Computed values

Q: What does r²SCAN give for rhombohedral Ba2LaIr (R3m)?
A: The reflection dip wavelength λ_dip is 430 nm and the reflectance at the dip minimum is 33 %.

Task: estimate the r²SCAN result for rhombohedral Ti6VIn (R-3m).
Answer: reflection dip wavelength λ_dip 460 nm and reflectance at the dip minimum 48 %

Q: What does r²SCAN give for monoclinic Y3IrGe3 (C2/m)?
A: The reflection dip wavelength λ_dip is 650 nm and the reflectance at the dip minimum is 40 %.

Q: What does r²SCAN give for orthorhombic AlGe (Cmc2_1)?
A: The reflection dip wavelength λ_dip is 500 nm and the reflectance at the dip minimum is 42 %.

Q: What does r²SCAN give for tetragonal Mg3Cu4 (I4/mmm)?
A: The reflection dip wavelength λ_dip is 660 nm and the reflectance at the dip minimum is 65 %.

Task: estimate the r²SCAN result for tetragonal BaLa2Ag3 (P4/mmm).
Answer: reflection dip wavelength λ_dip 510 nm and reflectance at the dip minimum 37 %

Task: estimate the r²SCAN result for tetragonal Cu3GaSe4 (I-42m).
Answer: reflection dip wavelength λ_dip 600 nm and reflectance at the dip minimum 3 %

Task: estimate the r²SCAN result for cubic ScAgZnIn (F-43m).
Answer: reflection dip wavelength λ_dip 490 nm and reflectance at the dip minimum 48 %

Task: estimate the r²SCAN result for tetragonal Ti2CoNi (P4/mmm).
Answer: reflection dip wavelength λ_dip 560 nm and reflectance at the dip minimum 41 %

Q: What does r²SCAN give for tetragonal Ag4SnSb (P4mm)?
A: The reflection dip wavelength λ_dip is 610 nm and the reflectance at the dip minimum is 55 %.

Q: What does r²SCAN give for Mg3Rh2Ag3 (P-62m)?
A: The reflection dip wavelength λ_dip is 510 nm and the reflectance at the dip minimum is 51 %.

Task: estimate the r²SCAN result for ZrPt3Al2 (P63/mmc).
Answer: reflection dip wavelength λ_dip 440 nm and reflectance at the dip minimum 38 %

Task: estimate the r²SCAN result for tetragonal PtAgAu2 (P4/mmm).
Answer: reflection dip wavelength λ_dip 450 nm and reflectance at the dip minimum 51 %

Task: estimate the r²SCAN result for tetragonal Fr2TlF4 (I4/mmm).
Answer: reflection dip wavelength λ_dip 630 nm and reflectance at the dip minimum 3 %

Q: What does r²SCAN give for Sr2Cu3AgAs4 (P-4m2)?
A: The reflection dip wavelength λ_dip is 590 nm and the reflectance at the dip minimum is 28 %.

Q: What does r²SCAN give for trigonal BaAgAu2Zn2 (P-3m1)?
A: The reflection dip wavelength λ_dip is 410 nm and the reflectance at the dip minimum is 43 %.

Task: estimate the r²SCAN result for cubic Cr6GaSi (Pm-3).
Answer: reflection dip wavelength λ_dip 490 nm and reflectance at the dip minimum 53 %

Task: estimate the r²SCAN result for rhombohedral SrMg2Ga4Al (R-3m).
Answer: reflection dip wavelength λ_dip 390 nm and reflectance at the dip minimum 71 %

Task: estimate the r²SCAN result for orthorhombic ZrNiZn4 (Pmma).
Answer: reflection dip wavelength λ_dip 570 nm and reflectance at the dip minimum 49 %

Task: estimate the r²SCAN result for tetragonal Ba2RhPdGe (P4/nmm).
Answer: reflection dip wavelength λ_dip 520 nm and reflectance at the dip minimum 37 %

Task: estimate the r²SCAN result for tetragonal BaAuAlSn2 (I4mm).
Answer: reflection dip wavelength λ_dip 440 nm and reflectance at the dip minimum 52 %

Task: estimate the r²SCAN result for Mg3Ni2Ge (Fd-3m).
Answer: reflection dip wavelength λ_dip 480 nm and reflectance at the dip minimum 57 %

Q: What does r²SCAN give for tetragonal Y2ScAu3 (P4/mmm)?
A: The reflection dip wavelength λ_dip is 480 nm and the reflectance at the dip minimum is 28 %.

Q: What does r²SCAN give for V2Mo (Fmmm)?
A: The reflection dip wavelength λ_dip is 410 nm and the reflectance at the dip minimum is 52 %.

Q: What does r²SCAN give for tetragonal Hf4Ru5Al (P4/mmm)?
A: The reflection dip wavelength λ_dip is 460 nm and the reflectance at the dip minimum is 46 %.

Task: estimate the r²SCAN result for tetragonal BaIn2Sn2 (I4/mmm).
Answer: reflection dip wavelength λ_dip 650 nm and reflectance at the dip minimum 58 %

Task: estimate the r²SCAN result for orthorhombic Ni3Pd2Ga8 (Cmmm).
Answer: reflection dip wavelength λ_dip 480 nm and reflectance at the dip minimum 48 %

Q: What does r²SCAN give for Cu3AsSe4 (P-43m)?
A: The reflection dip wavelength λ_dip is 540 nm and the reflectance at the dip minimum is 27 %.

Q: What does r²SCAN give for Yb5Pt3 (P63/mcm)?
A: The reflection dip wavelength λ_dip is 660 nm and the reflectance at the dip minimum is 56 %.

Task: estimate the r²SCAN result for tetragonal TaAu5 (P4/mmm).
Answer: reflection dip wavelength λ_dip 480 nm and reflectance at the dip minimum 46 %

Q: What does r²SCAN give for monoclinic Y2Ir2Si (C2/c)?
A: The reflection dip wavelength λ_dip is 520 nm and the reflectance at the dip minimum is 40 %.

Q: What does r²SCAN give for cubic MgIr2Ge (Fm-3m)?
A: The reflection dip wavelength λ_dip is 480 nm and the reflectance at the dip minimum is 46 %.